{"compound": "Cr3Si-type Mo3Sn", "system": "(111) top surface, current in that plane and perpendicular to [10-1], single crystal with fully diffuse surfaces", "method": "r2SCAN + a Boltzmann size-effect model", "remark": "not checked against measurements; its bulk resistivity comes from a calculation that missed its lab check", "electrical resistivity as a 5 nm thin film at 295 K [uOhm cm]": 26.5, "electrical resistivity as a 10 nm thin film at 295 K [uOhm cm]": 22.0, "electrical resistivity as a 20 nm thin film at 295 K [uOhm cm]": 19.7}
{"compound": "Ta3B2", "space_group": "P4/mbm", "system": "(101) top surface, current in that plane and perpendicular to [010], single crystal with fully diffuse surfaces", "method": "r2SCAN + a Boltzmann size-effect model", "remark": "not checked against measurements; its bulk resistivity comes from a calculation that missed its lab check", "electrical resistivity as a 5 nm thin film at 295 K [uOhm cm]": 26.5, "electrical resistivity as a 10 nm thin film at 295 K [uOhm cm]": 18.6, "electrical resistivity as a 20 nm thin film at 295 K [uOhm cm]": 14.3}
{"compound": "NbRh3", "space_group": "P6_3/mmc", "system": "averaged over orientations, single crystal with fully diffuse surfaces", "method": "PBEsol + a Boltzmann size-effect model", "remark": "not checked against measurements; its bulk resistivity comes from a calculation that missed its lab check", "electrical resistivity as a 5 nm thin film at 295 K [uOhm cm]": 19.5, "electrical resistivity as a 10 nm thin film at 295 K [uOhm cm]": 14.8, "electrical resistivity as a 20 nm thin film at 295 K [uOhm cm]": 12.3, "electrical resistivity as a 50 nm thin film at 295 K [uOhm cm]": 10.8}
{"compound": "L12 zirconium trialuminide", "space_group": "Pm-3m", "system": "averaged over orientations, single crystal with fully diffuse surfaces", "method": "PBEsol + a Boltzmann size-effect model", "remark": "not checked against measurements; its bulk resistivity comes from a calculation that missed its lab check", "electrical resistivity as a 5 nm thin film at 295 K [uOhm cm]": 17.9, "electrical resistivity as a 10 nm thin film at 295 K [uOhm cm]": 13.6, "electrical resistivity as a 20 nm thin film at 295 K [uOhm cm]": 11.3, "electrical resistivity as a 50 nm thin film at 295 K [uOhm cm]": 9.92}
{"compound": "PdCd", "space_group": "P4/mmm", "system": "(100) top surface, current in that plane and perpendicular to [010], single crystal with fully diffuse surfaces", "method": "r2SCAN + a Boltzmann size-effect model", "remark": "not checked against measurements; its bulk resistivity comes from a calculation that missed its lab check", "electrical resistivity as a 5 nm thin film at 295 K [uOhm cm]": 11.7, "electrical resistivity as a 10 nm thin film at 295 K [uOhm cm]": 7.22, "electrical resistivity as a 20 nm thin film at 295 K [uOhm cm]": 4.75}
{"compound": "tantalum heminitride", "space_group": "P-3m1", "system": "averaged over orientations, single crystal with fully diffuse surfaces", "method": "PBEsol + a Boltzmann size-effect model", "remark": "not checked against measurements; its bulk resistivity comes from a calculation that missed its lab check", "electrical resistivity as a 5 nm thin film at 295 K [uOhm cm]": 25.0, "electrical resistivity as a 10 nm thin film at 295 K [uOhm cm]": 19.9, "electrical resistivity as a 20 nm thin film at 295 K [uOhm cm]": 17.2, "electrical resistivity as a 50 nm thin film at 295 K [uOhm cm]": 15.7}
{"compound": "B2 ScAg", "space_group": "Pm-3m", "system": "averaged over orientations, single crystal with fully diffuse surfaces", "method": "r2SCAN + a Boltzmann size-effect model", "remark": "not checked against measurements; its bulk resistivity comes from a calculation that missed its lab check", "electrical resistivity as a 5 nm thin film at 295 K [uOhm cm]": 29.3, "electrical resistivity as a 10 nm thin film at 295 K [uOhm cm]": 23.9, "electrical resistivity as a 20 nm thin film at 295 K [uOhm cm]": 21.4, "electrical resistivity as a 50 nm thin film at 295 K [uOhm cm]": 20.0}
{"compound": "fluorite-type cobalt disilicide", "space_group": "Fm-3m", "system": "(111) top surface, current along [10-1], single crystal with fully diffuse surfaces", "method": "r2SCAN + a Boltzmann size-effect model", "remark": "not checked against measurements; its bulk resistivity comes from a calculation that missed its lab check", "electrical resistivity as a 5 nm thin film at 295 K [uOhm cm]": 19.0, "electrical resistivity as a 10 nm thin film at 295 K [uOhm cm]": 13.8, "electrical resistivity as a 20 nm thin film at 295 K [uOhm cm]": 11.1}